Sr:Hf₀.₅Zr₀.₅O₂ in the antipolar Pbca phase, 3.12 cation% Sr, with compensating V_O on 1.56% of O sites, Zr₁₆Hf₁₅SrO₆₃ SQS supercell, one configuration, matched to the polar phase's (001) plane at +2% biaxial strain, own lowest-energy orientation
functional: r2SCAN+rVV10
remark: not checked against measurements
energy difference from the polar Pca2_1 film, E − E_film(Pca2_1): -29.5 meV per formula unit

α-cristobalite SiO2(101) with 4.9 single silanols per nm², band of the rock of CH3 bonded to Si (the highest in wavenumber of 4 such; one mode per cell) at the reacting site after the step O-H* + SiMe3Cl → O-SiMe2Cl* + CH4, 1.6 nm² cell
functional: r2SCAN+rVV10
remark: not checked against measurements; the product may have lower forms
IIR per cell (E ⊥ surface): 0.0 km/mol

non-crystalline In–Ga–Zn oxide with [In]:[Ga]:[Zn] = 1:3:6, Zn atom (with a share of the trapped electrons; neighbours O at 2.02, 2.03 and 2.05 Å; nearest metal Zn at 2.43 Å; 2.4 Å from the defect) at an O vacancy (charge 0; the missing O was bonded to 1 Ga and 3 Zn; nearest metals Zn at 1.5 Å, Ga at 2.2 Å, Zn at 2.4 Å, Zn at 2.6 Å and Ga at 3.1 Å)
functional: LAK ΔSCF on r2SCAN geometries
remark: not checked against measurements; a learned potential made the glass; it may ionize in a larger cell
XPS chemical shift ΔEb of the Zn 2p level relative to its mean in the defect-free film: -0.33 eV

amorphous indium gallium oxide with an atomic In:Ga ratio of 2:1, O atom (bonded to 2 In and 2 Ga at 1.93 to 2.22 Å), melt-quench model no. 3, without defects
functional: LAK on r2SCAN geometries
remark: such values missed their lab check; a learned potential made the glass
¹⁷O C_Q: -2.18 MHz

crystalline InGaZnO₄ (R3m) at a substitutional Sn doping level of 3.1×10²¹/cm³ (Zn-site fraction 25%), Ga/Zn layer-ordered crystal, periodic neutral dopants on Cs sites, pristine r2SCAN cell, no SOC
functional: r2SCAN
remark: not checked against measurements; the host is distorted throughout the cell; another form is close in energy, and other methods may prefer it
computed gap between occupied and unoccupied bands of the doped supercell at the sampled k-points: 0.698 eV

ZrO₂:Ho (18.8 cat%) in the monoclinic P21/c phase with compensating V_O on 4.69% of sites, fully relaxed Zr₂₆Ho₆O₆₁ supercell, one special quasi-random structure
functional: HSE06
remark: not checked against measurements; 4f levels left out
computed electronic band gap (counting any defect levels): 5.21 eV

clean GaP(001)-2×4 with mixed dimers, neutral As atom on P's site, 2.36 nm² cell
functional: rev-vdW-DF2//r2SCAN+rVV10
remark: r2SCAN+rVV10 missed its lab check
surface segregation energy from layer 7 to the outermost layer, negative if favored: -0.36 eV
segregation energy from the seventh atomic layer to the third atomic layer (negative if favourable): -0.16 eV
segregation energy from layer 7 to layer 5, negative if favored: -0.05 eV

cubic diamond (C), Al_C-Cᵢ complex, charge -2, spin 1/2, about Cs symmetry, nucleus: C with 4 C at 1.39 to 1.55 Å, 1.39 Å from the atom with the most spin
functional: r2SCAN on HSE06 geometries
Voronoi atomic spin population ρ: -0.001 electrons